First-principles data

When ordered Ge1.5Sn0.5C3 [R3m, #160] is calculated with vdW-DF2, the volume is 13.1 Å³ per atom.
When Sc6S2OSe6 [Imm2, #44] ((001) plane strained biaxially by -3.6%) is calculated with PET-MAD-S 1.6 (machine-learned potential), the energy relative to the unstrained cell is 5.608 meV/atom and the mean in-plane stress, positive in tension is -0.827 GPa.
When Gd3ZrO [P-4m2, #115] is calculated with DFT (PBEsol), the net moment is 0.00 μB per atom.
When Sr2TeSe2 [I4/mmm, #139] (external pressure of 1 GPa) is calculated with HSE06 hybrid DFT, the change in volume is -2.680 %.
When CaAu4Bi2 [R-3m] is calculated with SOGGA, the energy of formation is -0.16 eV per atom.
We ran HSE06 hybrid DFT on Ag2CdSiS2Se2 [C2, #5] ((001) plane strained biaxially by -1.6%) and found that its volume is 23.7 Å³ per atom.
We ran r2SCAN meta-GGA on NbNi7 [P-6m2, #187] and found that its density of states within about 0.2 eV of the Fermi level is 1.355 states/eV per atom, its shear modulus (Hill average) is 81.98 GPa, its Young's modulus (Hill average) is 219.4 GPa, its elastic constant C11 is 346.6 GPa, its elastic constant C12 is 180.2 GPa and its elastic constant C13 is 146.2 GPa.
When CrMnPt4Al2 [P4/mmm, #123] is calculated with SevenNet-l3i5 (machine-learned potential) (remark: not the ground state; without LO-TO splitting), the top optical phonon is 302 cm⁻¹.
When Sc2SnTeSe4 [P1, #1] is calculated with r2SCAN meta-GGA, the hole mass (harmonic mean over directions) is 1.067 m_e.
We ran DFT (PBEsol) on ordered Ba0.75Sr0.25NiO2 [Imm2, #44] and found that its calculated band gap is 0.29 eV.
When SrB2O3F2 [P31m] is calculated with DFT-LDA, the mean electron mass is 0.51 electron masses.
We ran DFT (PBEsol) on ordered InAs0.4Sb0.6 [Immm, #71] and found that its volume is 25.5 Å³ per atom.
When tetragonal perovskite barium titanate (+2.4% [110] uniaxial strain) is calculated with DFT (PBEsol), the energy relative to the unstrained cell is 5.834 meV/atom and the uniaxial stress, positive in tension is 6.296 GPa.
When hcp Ta [P63/mmc] is calculated with optB88-vdW (remark: doubtful), the mean Fermi velocity is 4.557 10⁵ m/s.
We ran SevenNet-0 (machine-learned potential) on SrCaCu2F8 [I422] and found that its elastic constant C44 is 25.92 GPa, its Poisson's ratio (Hill average) is 0.324, its longitudinal speed of sound in a polycrystal is 5.103 km/s, its transverse speed of sound in a polycrystal is 2.605 km/s and its elastic Debye temperature is 361.7 K.
When BiSbTe [Pnma, #62] (at the lattice parameters of BiAsTe) is calculated with DFT (PBEsol), the density of states within about 0.4 eV of the Fermi level is 0.262 states/eV per atom, the shear modulus (Hill average) is 28.11 GPa, the Young's modulus (Hill average) is 73.73 GPa, the Poisson's ratio (Hill average) is 0.311, the longitudinal speed of sound in a polycrystal is 3.389 km/s and the transverse speed of sound in a polycrystal is 1.773 km/s.